Simulation summary

With r2SCAN+rVV10, we obtain for Hf0.5Zr0.5O2:(Al,Ta) in the polar Pca2₁ phase, on 6.25% and 6.25% of cation sites respectively (ε_biax = 0%, (001) film, one Hf14Zr14Al2Ta2O64 SQS, monodomain, axes: 1 long, 3 along P (P = 0 in fluorite)) (remark: not checked against measurements) a second-order elastic constant C44 of 88 GPa, a second-order elastic constant C55 of 79 GPa and a second-order elastic constant C66 of 121 GPa.

Calculations on Hf0.75Zr0.25O2:Ge (Pca2₁, Ge on 3.12% of cation sites) (0 GPa, Hf23Zr8GeO64 quasirandom supercell, single configuration, single domain, 1-axis on the long axis, 3-axis on the polarization vector as defined from cubic fluorite) with r2SCAN+rVV10 (remark: not checked against measurements) yield a second-order elastic constant C44 of 92 GPa, a second-order elastic constant C55 of 87 GPa and a second-order elastic constant C66 of 129 GPa.

Calculations on cation–anion codoped Pca2₁ ZrO2 (Y on 6.25% of cation sites, Cl on 3.12% of anion sites) (0 GPa, Zr30Y2O62Cl2 quasirandom supercell, single configuration, single domain, 1-axis on the long axis, 3-axis on the polarization vector as defined from cubic fluorite) with r2SCAN+rVV10 (remark: not checked against measurements) yield a second-order elastic constant C44 of 80 GPa, a second-order elastic constant C55 of 84 GPa and a second-order elastic constant C66 of 115 GPa.

Calculations on Pca2_1 HfO2:(Y,Ce) with 6.25% Y and 3.12% Ce on the cation sublattice and 1.56% charge-compensating V_O on the O sublattice (0 GPa, Hf29Y2CeO63 quasirandom supercell, single configuration, single domain, 1-axis on the long axis, 3-axis on the polarization vector as defined from cubic fluorite) with DFT (PBEsol) (remark: not checked against measurements) yield a second-order elastic constant C44 of 82 GPa, a second-order elastic constant C55 of 80 GPa and a second-order elastic constant C66 of 113 GPa.

With HSE06 hybrid DFT, we obtain for o-HfO2 (Pca2_1) anion-doped with S on 3.12% of the anion sublattice (no applied stress, Hf32O62S2 model cell, single-domain crystal, axis convention: 1 the longest axis, 3 parallel to P on the fluorite-referenced branch) (remark: not checked against measurements) a second-order elastic constant C44 of 87 GPa, a second-order elastic constant C55 of 91 GPa and a second-order elastic constant C66 of 132 GPa.

Calculations on o-HfO2 (Pca2_1) anion-doped with Se on 6.25% of the anion sublattice (no applied stress, Hf32O60Se4 model cell, single-domain crystal, axis convention: 1 the longest axis, 3 parallel to P on the fluorite-referenced branch) with HSE06 hybrid DFT (remark: not checked against measurements) yield a second-order elastic constant C44 of 73 GPa, a second-order elastic constant C55 of 82 GPa and a second-order elastic constant C66 of 103 GPa.

With r2SCAN meta-GGA, we obtain for polar orthorhombic (Pca21) HfO2 with Sr on 6.25% of the cation sites and Ta on 12.5% of the cation sites (stress-free, one quasi-random Hf26Ta4Sr2O64 cell, single domain, axis 1 the long one and 3 along the polarization as counted from fluorite) (remark: not checked against measurements) a second-order elastic constant C44 of 85 GPa, a second-order elastic constant C55 of 72 GPa and a second-order elastic constant C66 of 113 GPa.

With DFT (PBEsol), we obtain for Ca-doped polar orthorhombic (Pca2_1) HfO2 with Ca on 3.12% of cation sites, compensating vacancies on 1.56% and uncompensated vacancies on 1.56% of the O sites (0 GPa, Hf31CaO62 quasirandom supercell, single configuration, single domain, 1-axis on the long axis, 3-axis on the polarization vector as defined from cubic fluorite) (remark: not checked against measurements) a second-order elastic constant C44 of 85 GPa, a second-order elastic constant C55 of 83 GPa and a second-order elastic constant C66 of 118 GPa.

With r2SCAN+rVV10, we obtain for cation–anion codoped Pca2₁ ZrO2 (Sc on 6.25% of cation sites, H on 3.12% of anion sites) (0 GPa, Zr30Sc2O62H2 quasirandom supercell, single configuration, single domain, 1-axis on the long axis, 3-axis on the polarization vector as defined from cubic fluorite) (remark: not checked against measurements) a second-order elastic constant C44 of 83 GPa, a second-order elastic constant C55 of 86 GPa and a second-order elastic constant C66 of 120 GPa.

Calculations on polar orthorhombic (Pca21) Hf0.25Zr0.75O2 with Ba on 3.12% of the cation sites and compensating vacancies on 1.56% of the O sites (stress-free, one quasi-random Zr24Hf7BaO63 cell, single domain, axis 1 the long one and 3 along the polarization as counted from fluorite) with r2SCAN meta-GGA (remark: not checked against measurements) yield a second-order elastic constant C44 of 85 GPa, a second-order elastic constant C55 of 78 GPa and a second-order elastic constant C66 of 111 GPa.

With HSE06 hybrid DFT, we obtain for Hf0.75Zr0.25O2:Si (Pca2₁, Si on 3.12% of cation sites) (0 GPa, Hf23Zr8SiO64 quasirandom supercell, single configuration, single domain, 1-axis on the long axis, 3-axis on the polarization vector as defined from cubic fluorite) (remark: not checked against measurements) a second-order elastic constant C44 of 88 GPa, a second-order elastic constant C55 of 67 GPa and a second-order elastic constant C66 of 113 GPa.

With DFT-LDA, we obtain for polar orthorhombic (Pca21) Hf0.5Zr0.5O2 with Al on 3.12% of the cation sites, Gd on 3.12% of the cation sites and compensating vacancies on 1.56% of the O sites (stress-free, one quasi-random Hf15Zr15AlGdO63 cell, single domain, axis 1 the long one and 3 along the polarization as counted from fluorite) (remark: not checked against measurements) a second-order elastic constant C44 of 81 GPa, a second-order elastic constant C55 of 82 GPa and a second-order elastic constant C66 of 120 GPa.